compound & space group & method & result \\
\hline
Rb$_2$KPaS$_4$ & P2/m & r2SCAN+rVV10 shifted to the HSE06 gap & static index of refraction (electronic only) 2.07; high-frequency dielectric constant 4.27; optical constant n at 589 nm 2.17; birefringence in the long-wavelength limit 0.194; Δn(589 nm) 0.238; Abbe number V$_d$ 12 \\
Na$_2$SrCoO$_4$ & I$\bar{4}$ & r2SCAN+U & T$_N$ 12 K; molecular-field ordering temperature 23 K; Curie–Weiss temperature -31 K; width of the magnon spectrum 4.3 meV; spin-wave velocity v$_{sw}$ (maximum) 2.6 km s⁻¹ \\